Computed values

interstitial H near the interface of amorphous Al2O3 on amorphous Si3N4, 2.3 Å into the amorphous Si3N4 from interface 2, bonded to 1 N at charge +1, bonded to 1 Al + 1 Si at charge -1 by TASK (remark: one site in one model; a metastable level in HSE06; the H stays a proton, with its electrons on the stack's own atoms; the same calculation in HSE06 missed its lab check) -> +1/0 trap level above the valence band edge of amorphous Si₃N₄ 3.42 eV
Si dangling bond with N_3 back-bonding and an added Br, near the SiO₂-on-Si₃N₄ interface, 6.8 Å into the amorphous Si3N4 from interface 1 by HSE06 (remark: one site in one model; the glass itself may hold the carrier; a lower structure may be missing; the passivant doesn't stay bonded at the defect; the defect moves or rebonds away from this site; a nearby site is lower; a lower state of another sort isn't counted; its rebonding leaves an atom further out short of a bond; this method missed its lab check) -> +2/0 trap level above the valence band edge of amorphous Si₃N₄ 0.83 eV